Formula	Case	Theory	Remark	Result
the reaction Ir(acac)(CO)2* → Ir(CH3C(O)CC(CH3)O)(CO)2* + H* on Ir(111) precovered with 7.4 O per nm²	1.61 nm² cell, acac: acetylacetonate	rev-vdW-DF2	this method missed its lab check on clean surfaces' barriers; the barrier may be far too high, as the path may not begin at the reactant's lowest pose	activation barrier from the adsorbed reactant 1.61 eV
cleavage of HCO* into CO* and H* on the Al/Cu-terminated (101) surface of θ-phase CuAl₂	-	rev-vdW-DF2	this method missed its lab check; the surface itself rearranges	activation barrier from the adsorbed reactant 1.09 eV
reaction Rh(cod)(Cp)* → Rh(cyclo[CCH2CH2CHCHCH2CH2CH])(Cp)* + H* on Rh(211) precovered with 11.2 H per nm²	1.78 nm² cell, cod: 1,5-cyclooctadiene	rev-vdW-DF2	this method missed its lab check on clean surfaces' barriers; an adsorbate's ring lies on the surface, and has nearly left its metal; the barrier may be too high, as the path starts above the reactants' lowest state	activation barrier from the adsorbed reactant 1.02 eV
the reaction MoO2(acac)2* → MoO2(acac)* + acac* on Mo(321) precovered with 5.4 Al per nm²	1.67 nm² cell, acac: acetylacetonate	rev-vdW-DF2	this method missed its lab check on clean surfaces' barriers; the barrier may be too high, as the path starts above the reactants' lowest state	activation barrier from the adsorbed reactant 1.03 eV; energy of the transition state relative to the gas-phase reactant -5.05 eV